Calculated properties

Task: estimate the HSE06 ΔSCF on r²SCAN geometries result for Se at a substitutional site neighboring Se at a substitutional site in silicon (charge +2, atom: Se with 3 Si at 2.39 to 2.40 Å, part of the defect) (remark: such values missed their lab check, which had only other elements; one k-point can split like atoms by about 0.3 eV; less sure, as charge may have moved towards the hole).
Answer: ΔEB(Se 3d) relative to Se_Si (q = 0) 0.49 eV

Q: What does HSE06 on r²SCAN geometries give for an O atom (bonded to 1 In and 2 Ga; 4.00 Å from the defect) at an O vacancy (charge 0; the missing O was bonded to 1 In, 1 Ga and 2 Zn; nearest metals Ga at 1.7 Å, In at 1.8 Å, Zn at 2.5 Å, Zn at 2.6 Å and Ga at 3.4 Å) in amorphous InGaZnO4 generated with a cooling rate of 270 K/ps (remark: such values missed their lab check; a learned potential made the glass)?
A: The NQCC C_Q for ¹⁷O is 5.48 MHz.

Q: What does r²SCAN+rVV10 give for silver cluster containing 5 atoms on alpha-cristobalite SiO2(101), single silanol density 4.9 per nm² (lowest in energy among the heaped or upright isomers)?
A: The minimum intra-cluster Ag-Ag bond length is 2.65 Å, the shortest distance to a surface O atom is 2.39 Å, the net Bader charge of the cluster is 0.10 e, the net spin magnetization of the cluster by Hirshfeld partitioning is 1.0 μB and the cluster–support adhesion energy, E_adh (gas-phase cluster fixed in the adsorbed geometry as reference, positive for binding) is 1.36 eV.

Q: What does r²SCAN on r²SCAN+rVV10 geometries give for reacted ClF3 (split into Cl (on Ti), 2 × F (on Ti) and HF (with H from the slab, with no bond to the surface)) on TiN(111) with a mixed O/OH termination (O:OH = 2:1) filling all sites of the next N layer (adsorbed at an areal density of 1.08/nm²) (remark: an idealized termination; other products may be lower)?
A: The surface work function in the presence of the adsorbate is 5.98 eV.